Computed values

## InAl4P4Sb in R3m
PBEsol results
average volume per atom: 23.0 A^3/atom

## Ba2SrSi6 in R-3
LDA results
average volume per atom: 23.5 A^3/atom

## Ni4CuAgAl6 in C2/m
optB86b-vdW results
remark: doubtful: it includes the strain energy of another functional's geometry
energy of mixing ΔE_mix (reference states: Ni2CuAl3 and Ni2AgAl3, both in space group Cmmm): 7.859 meV atom⁻¹

## SrLaAu2P2 in P-3m1
PBEsol results
N(E) within ~0.2 eV of E_F: 0.371 states/eV per atom
VRH shear modulus G: 45.25 GPa
Young's modulus (Voigt–Reuss–Hill average): 115.5 GPa
C11: 178.7 GPa
C12: 73.83 GPa
C13: 47.56 GPa

## NaAlS2 in I-4m2
PBEsol results
softest optical mode frequency at q = 0 (negative if unstable): 92.62 1/cm
average electronic part of the relative permittivity: 4.620
n_avg (long-wavelength limit, mean over directions): 2.149
birefringence Δn (n_e − n_o): -0.075

## Mg6SO3Se2 in P1, ε_biax = +2% in the (100) plane
HSE06 results
calculated energy band gap: 2.57 eV

## CoTe5 in P2/m, at 3 GPa
PBEsol+SOC results
calculated energy band gap: 0.00 eV

## Cu2Ni2AgAuIn4 in Cm
r2SCAN results
polycrystalline longitudinal elastic wave velocity v_l: 4.050 km s⁻¹
shear sound speed (polycrystalline): 1.996 km s⁻¹
θ_D from elastic constants: 257.5 K

## CdCN2 in R-3m
r2SCAN results
calculated energy band gap: 2.77 eV

## CdY4Zn2Al in R-3m
r2SCAN results
enthalpy of formation: -0.41 eV atom⁻¹

## In4GaAsSb4 in R3m
PET-MAD-S 1.6 (machine-learned potential) results
average volume per atom: 32.4 A^3/atom

## CuAl2-type Ta2Ni in I4/mcm, +3% biaxial strain in the (001) plane
r²SCAN+SOC results
N(E) within ~0.2 eV of E_F: 0.855 states/eV per atom
energy relative to the unstrained structure: 36.66 meV atom⁻¹
average in-plane stress (σ_xx + σ_yy)/2 (tensile > 0): 12.01 GPa